Simulation summary

Task: estimate the r²SCAN result for LaAuZn$_2$ (space group F$\bar{4}$3m).
Answer: wavelength of the reflectance dip 420 nm and reflectivity at the dip wavelength 38 %

Q: What does r²SCAN give for Sr2Cu3GaAl4 (space group P-4m2)?
A: The wavelength of the reflectance dip is 400 nm and the reflectivity at the dip wavelength is 44 %.